Calculated properties

[CHGNet 0.3.0 (machine-learned potential)] tetragonal Ba1 Cr1 Cu1 O5 Y1 in #99: lowest optical phonon at the zone centre (negative if imaginary) = 64.97 cm⁻¹
[r2SCAN] trigonal copper nickel selenide (CuNiSe2) in #156, -1% biaxial strain in the (0001) plane: strain normal to the (0001) plane = 0.817 %
[rev-vdW-DF2] trigonal Bi1 Ga1 Ge2 S5 in #156: energy of formation = -0.4 eV/atom
[PBEsol] BiMn2SbO6 in R3, spins alternating (0001) planes: lattice constant a = 5.492 Å, lattice constant c = 13.64 Å, density = 7.501 g/cm³, mean distance to the nearest neighbour = 1.989 Å
[PET-MAD-S 1.6 (machine-learned potential)] trigonal tantalum niobium carbide (TaNbC) in #156, +0.75% biaxial strain in the (0001) plane: energy relative to the unstrained cell = 2.041 meV/atom, mean in-plane stress, positive in tension = 3.088 GPa
[SevenNet-l3i5+D3(BJ) (machine-learned potential)] trigonal scandium copper gallium oxide (ScCu2GaO4) in #164: elastic constant C44 = 21.63 GPa
[SevenNet-l3i5+D3(BJ) (machine-learned potential)] GaAlN2 in Cm, -1% biaxial strain in the (001) plane: volume = 11 Å³/atom
[PBEsol] orthorhombic potassium selenide (K2Se3) in #62: energy of formation = -0.8 eV/atom
[PBE] monoclinic ordered Si1.5Ge3.5C in #8: density of states within about 0.4 eV of the Fermi level = 0.129 states/eV per atom
[PBE] YAl2Ge2 in P-3m1: density of states within about 0.2 eV of the Fermi level = 0.307 states/eV per atom
[r2SCAN] tetragonal intermetallic BaAl4 in #139, at 1 GPa: lattice constant a = 4.528 Å, lattice constant c = 11.28 Å, density = 3.521 g/cm³, mean distance to the nearest neighbour = 2.851 Å, shortest distance from Ba to its first shell of neighbours = 3.473 Å, longest distance from Ba to its first shell of neighbours = 3.617 Å; vs experiment: BaAl4 (BaAl4 type, I4/mmm) at ambient pressure: a = 4.566 Å; BaAl4 (I4/mmm) at ambient pressure: density 3.54 g/cm³ (X-ray density)
[PBE] rhombohedral sodium thallium oxide (NaTlO2) in #166: lattice constant a = 3.415 Å, lattice constant c = 16.73 Å, density = 7.644 g/cm³, mean distance to the nearest neighbour = 2.378 Å; vs experiment: a = 3.351, c = 16.52 Å (CsCl2I type)